Simulation summary

bare C54-TiSi2(001) vs. a-HfO2 (6.7 OH/nm²), initial uptake of MoO2Cl2 after the inhibitor (dimethylamino)trimethylsilane (100 Pa; a full layer wherever it stays), precursor at 10 Pa
functional: transition-state theory on rev-vdW-DF2//r2SCAN+rVV10 (no better than guessing on published processes)
remark: this method missed its lab check on sticking probabilities; first steps on ideal surfaces, not a film's selectivity; one patch of a glass that a learned potential made; the slab has a lower form; this approach missed its lab check on selectivity
log10 of the uptake rate ratio, TiSi2(001) versus HfO2, 250 °C: 5.0